Compound; Symmetry; Functional; Result
Ti2VO5; Cmcm; r²SCAN+U; bulk modulus 191 GPa
silver orthothiophosphate(010) surface; Pmn21; r2SCAN; surface energy 0.18 J/m2